Compound  Symmetry  Theory  Largest lasting moment of a d shell in the paramagnet [μB]  Largest instantaneous moment of a d shell [μB]
monoclinic Hf2ZrVS8  P2/m, monoclinic  PBEsol+DMFT  1.068  1.911